{"compound": "hexagonal TiMoN2", "space_group": "P63/mmc", "method": "SevenNet-l3i5 (machine-learned potential)", "minimum optical phonon frequency ω_min at the Γ point (imaginary modes negative) [cm^-1]": -156.2}